Calculated properties

1. Ta<sub>2</sub>O<sub>5</sub> (#59), ε<sub>biax</sub> = +3% in the (001) plane: hybrid DFT (HSE06) calculated band gap 3.52 eV; vs experimental value: unstrained Ta2O5 (phase not stated): band gap = 4.1 eV (approximate value)
2. Sn<sub>2</sub>GeSi<sub>5</sub> (#156), ε<sub>biax</sub> = -1.6% in the (0001) plane: PET-OMat-S (machine-learned potential) lowest optical phonon at the zone centre (negative if imaginary) 45.18 cm⁻¹
3. Rh<sub>3</sub>Sb (#139): PET-OMat-S (machine-learned potential) volume 15.5 Å³/atom
4. MgCdZn3S5 (R3m): SevenNet-0 (machine-learned potential) volume 21.9 Å³/atom
5. ScTiZn4Al2 (P4/mmm): PET-OMat-S (machine-learned potential) (remark: without LO-TO splitting) top optical phonon 271 cm-1
6. Ti4Co3Cu (Pmmm), +4.5% shear strain between [100] and [010]: DFT (PBEsol) density of states within about 0.2 eV of the Fermi level 1.085 states/eV per atom, spin polarisation near the Fermi level 6.05 %, largest spin moment on one atom 0.335 μB, energy relative to the unstrained cell 5.568 meV/atom, shear stress 3.030 GPa
7. SrPdIn (#187): DFT (PBEsol) bulk modulus 49 GPa
8. Ti2Cd (I4/mmm): HISS density of states within about 0.2 eV of the Fermi level 0.284 states/eV per atom, mean Fermi velocity 3.634 10⁵ m/s
9. HfZrGeN (#187): DFT (PBEsol) volume 15.2 Å³/atom
10. K<sub>2</sub>CdSnS<sub>4</sub> (#121), P = 3 GPa: LMBJ calculated band gap 3.35 eV; vs experimental value: K2CdSnS4 (monoclinic) at ambient pressure: band gap = 2.2 eV
11. Cu<sub>2</sub>CdGeSeTe<sub>3</sub> (#8), (001)-plane biaxial strain: +1.5%, cell clamped out of plane: DFT (r2SCAN) mean distance to the nearest neighbour 2.541 Å, shortest distance from Te to its first shell of neighbours 2.589 Å, longest distance from Te to its first shell of neighbours 2.885 Å
12. Li<sub>2</sub>AgPS<sub>4</sub> (#121): optB88-vdW volume 19.9 Å³/atom